compound; space group; case; method; result
Pb4SnS3Se2; Imm2; -1% biaxial strain in the (100) plane; PBEsol; lowest optical phonon at the zone centre (negative if imaginary) -72.54 cm⁻¹
ordered GaP0.5Sb0.5; R3m, rhombohedral; -; BEEF-vdW; volume 26 Å³/atom